Computed values

We ran binary-encounter-Bethe (BEB) theory on G0W0 levels//ωB97X-D3(BJ) on gaseous OsO4 (name: osmium tetroxide) (remark: not checked against measurements) and found that its total electron-impact ionization cross section at 200 eV is 8.76 Å², its total electron-impact ionization cross section at 500 eV is 5.58 Å² and its total electron-impact ionization cross section at 1000 eV is 3.50 Å².

We ran r²SCAN on AlAs (F-43m) with Se on 3.12% of the As sites (6.8×10²⁰ cm⁻³) (periodic array of neutral dopants, at the undoped r2SCAN lattice, no spin-orbit coupling) (remark: not checked against measurements) and found that its Fermi level above the conduction band edge (undoped host with as many electrons in jellium) is 0.330 eV.

We ran HSE06 ΔSCF on r2SCAN geometries on the Ti_Si-Ge_Si complex in 4H-SiC (4H polytype, charge 0, on the Si site with 4 C at 1.89 to 1.90 Å and the Si site with 4 C at 1.88 to 1.89 Å, atom: Ti with 4 C at 2.00 to 2.01 Å, part of the defect) (remark: such values missed their lab check, which had only other elements) and found that its core-level Ti 2p binding-energy shift (relative to Ti on Si's site at charge 0) is -0.04 eV.

We ran r2SCAN+rVV10//rev-vdW-DF2 on SiH4 on O-precovered Ru(10-15) (8.9 O/nm²) (in-plane cell area 1.35 nm²) (remark: the same calculation in rev-vdW-DF2 missed its lab check on clean surfaces; the layer rearranges into a higher form than its reference, and a lower one may exist; it may split as it lands; the search may have missed a lower arrangement of the layer) and found that its adsorption energy (negative if bound) is -1.52 eV.

We ran PBE0-D3(BJ) on r2SCAN+rVV10 geometries on the reaction Si-O + HF → Si-F + H-O of one molecule with one Si-O bond in amorphous Na2Si2O5 (at one 1.58 Å bond picked for a low product, with the attacked Si bonded to 4 O, and the leaving O to 1 Si and 3 Na at angles of 98°, 104° and 114° to the bond) (remark: the same calculation in r2SCAN+rVV10 missed its lab check on reaction energies; a learned potential made the glass; other bonds change too; the search is unsure in glasses with a metal; the molecule splits at another bond first; the attacked bond doesn't fully break) and found that its reaction energy (from the free gas and the empty glass, negative if favourable) is -1.34 eV.

We ran r2SCAN+rVV10 on rescaled r2SCAN geometries on Cl trapped at a vacancy of Ti in Ti5Si3 (P63/mcm) (the lowest of the inequivalent Ti sites, Cl next to 5 Ti, including the vacancy's formation, Cl taken from Cl2 gas, removed Ti referred to the pure element) (remark: not checked against measurements; a site further from the vacancy may bind it more) and found that its solution energy (without zero-point energy) is 0.99 eV and its solution energy (with zero-point energy from r2SCAN) is 1.03 eV.

We ran collision-limit rate theory on PW6B95-D3(BJ)//ωB97X-D3(BJ) on the oxidative addition reaction Pt(CH3)2(CO) + GeH4 → PtH(GeH3)(CH3)2(CO) in the gas phase (remark: the same calculation in ωB97M-V missed its lab check on rates; no saddle was found, and the real rate may be far lower; a species has a lower, rearranged form; may be far slower at low pressure; the bond is only partly broken in the product) and found that its log10 of an upper bound on the rate constant in cm³ molecule⁻¹ s⁻¹ (100 °C, high-pressure limit) is -9.5, its log10 of an upper bound on the rate constant in cm³ molecule⁻¹ s⁻¹ (200 °C, high-pressure limit) is -9.5, its log10 of an upper bound on the rate constant in cm³ molecule⁻¹ s⁻¹ (300 °C, high-pressure limit) is -9.5 and its log10 of an upper bound on the rate constant in cm³ molecule⁻¹ s⁻¹ (400 °C, high-pressure limit) is -9.4.

We ran ωB97M-V/C-PCM//B3LYP-D4 on the Ge-H bond cleavage of cluster GeH2(GeH3)-H (Ge model) by OH⁻(aq) with N(CH3)4⁺(aq) (direct mechanism with no adduct intermediate, 3 additional explicit waters, preformed etchant complex at 1 mol/L) (remark: this method missed its lab check) and found that its Gibbs energy of the reactant complex relative to the separated reactants (25 °C) is 38.0 kJ/mol, its Gibbs energy of the intermediate relative to the separated reactants (with the bond broken and a new group on the center, 25 °C) is 107.1 kJ/mol and its Gibbs energy of the product complex relative to the separated reactants (25 °C) is 15.4 kJ/mol.

When the reaction SiH3N(CH3)2* → SiH2N(CH3)2* + H* on Si-terminated TaSi2(10-12) precovered with 7.9 Br per nm² (1.53 nm² cell) is calculated with harmonic transition-state theory on rev-vdW-DF2 (remark: this method missed its lab check on clean surfaces' barriers; the layer has a lower arrangement that the search missed; the surface itself rearranges; the layer rearranges into a higher form than its reference, and a lower one may exist; may include a further rebuilding of the surface; may be too fast, as any rise to the separated fragments isn't counted), the log10 of the reaction probability per collision from the gas (300 °C, if the layer doesn't block it) is -13.0.

We ran HSE06-D3(BJ)//r2SCAN+rVV10 with a ωB97M-V cluster correction on the etch step (*O)SiF3 + Cl(g) → *O• + SiClF3(g) (Cl• breaking the last Si-O back bond, from the Si side; once the site has reacted with 1 HF) on α-quartz SiO2(0001) with 9.7 F per nm² (1.44 nm² cell) (remark: r2SCAN+rVV10 missed its lab check on barriers; semilocal DFT tends to lower or remove radicals' barriers; without the halogen atom's spin-orbit coupling) and found that its transition-state energy (relative to the separated reactants) is 1.60 eV.

We ran rev-vdW-DF2//r2SCAN+rVV10 on the reaction NH2(surface) + 1/2 Br2(g) → Br(surface) + 1/2 N2(g) + H2(g) on GaN(10-10), with one NH2 on each top Ga and one H on each top N, after replacing 1.0 NH2 per nm² by Br (0.99 nm² cell) (remark: not checked against measurements) and found that its mean reaction energy (from zero up to this coverage) is -0.74 eV.

When Hf0.5Zr0.5O2 in the tetragonal P42/nmc structure with S substituted on 1.56% of the anion sites (zero external stress, random alloy modelled by one Hf16Zr16O63S SQS) is calculated with r2SCAN+rVV10, the effective coordination number of S is 3.9 and the mean bond length of S is 2.496 Å.

We ran G0W0@ωB97X-D3(BJ)//ωB97X-D3(BJ) on gaseous FeCp(OH) (name: (cyclopentadienyl)(hydroxo)iron) (remark: not checked against measurements) and found that its binding energy of occupied level 1 (counted from the highest, with levels of like energy grouped) is 8.1 eV, its binding energy of occupied level 2 (counted from the highest, with levels of like energy grouped) is 8.2 eV, its binding energy of occupied level 3 (counted from the highest, with levels of like energy grouped) is 8.4 eV, its binding energy of occupied level 4 (counted from the highest, with levels of like energy grouped) is 9.2 eV, its binding energy of occupied level 5 (counted from the highest, with levels of like energy grouped) is 10.4 eV and its binding energy of occupied level 6 (counted from the highest, with levels of like energy grouped) is 10.6 eV.

We ran PBEsol on r2SCAN+rVV10 geometries on Ruddlesden-Popper Sr5Ti4O13 with 4 Ca for Sr in 2 formula units (lowest arrangement found, stress-free, space group C2221, the ideal Ruddlesden-Popper cell's axes a ≤ b) (remark: not checked against measurements) and found that its mean Born effective charge of Ca along a is 2.31 e, its mean Born effective charge of Ca along b is 2.31 e, its mean Born effective charge of Ca along c is 3.09 e, its mean Born effective charge of Sr along a is 2.56 e, its mean Born effective charge of Sr along b is 2.56 e and its mean Born effective charge of Sr along c is 2.29 e.

We ran r2SCAN on HSE06 geometries on the Va_O-P_Si complex in HfSiO4 (I4_1/amd, #141) (charge 0, spin 1/2, about Cs symmetry, nucleus: Si with 4 O at 1.63 Å, 7.21 Å from the atom with the most spin) (remark: this charge is never the stable one) and found that its net spin on the atom (in its Voronoi cell) is 0.003 electrons.

We ran HSE06 on Al-substituted polar orthorhombic Hf0.25Zr0.75O2 with Al on 6.25% of cation sites and 1.56% of the O sites vacant to compensate it (zero external stress, one Zr23Hf7Al2O63 SQS supercell, one domain, index 1 for the long axis and 3 for the polar axis, pointing along P relative to fluorite) (remark: not checked against measurements) and found that its piezoelectric constant d31 is -4.2 pm/V, its piezoelectric constant d32 is -2.5 pm/V, its piezoelectric constant d15 is -4.7 pm/V and its piezoelectric constant d24 is 12.5 pm/V.